First-principles data

According to r²SCAN, Cd₃O₂S (Cc, no. 9) (temperature: 300 K) has a median heat-carrier MFP of 28 nm, a median vg of heat-carrying phonons of 1.9 km s⁻¹ and a κ-weighted median phonon relaxation time of 16 ps.